First-principles data

At the hybrid DFT (HSE06) level, silver tetraiodomercurate(101) surface (space group I-42m) (film thickness 17.0 Å) shows an electron affinity χ of 4.03 eV. At the DFT-LDA level, LiVSe2(11-20) surface (space group R3m) (film thickness 6.7 Å) shows an electron affinity χ of 4.97 eV.